First-principles data

Q: What does LAK on r²SCAN geometries give for an O atom (bonded to 1 In, 1 Ga and 1 Zn at 1.82 to 2.08 Å) in InGaZnO4 (amorphous, low density, 4.75 g/cm³) (defect-free, quenched sample 4) (remark: such values missed their lab check; a learned potential made the glass)?
A: The ¹⁷O quadrupolar coupling constant C_Q is 3.29 MHz.

Q: What does r²SCAN+rVV10 give for the band of the Hf-Cl stretch of Cl bonded to Hf (one mode per cell) at the reacting site after the step (O)2HfCl2* + H2O → (O)2HfCl(OH)* + HCl (earlier: HfCl4 binds at O-H and loses Cl as HCl, then the grafted group loses Cl as HCl to another O-H) on hydroxylated monoclinic HfO2(-111), with 2.3 terminal OH and 2.3 bridging OH per nm² (1.3 nm² cell) (remark: such values missed their lab check in r2SCAN+rVV10; the product may have lower forms; less sure, as it couples to atoms that were held)?
A: The harmonic vibrational wavenumber ν̃ is 370 1/cm and the ω_harm (D in place of H) is 371 1/cm.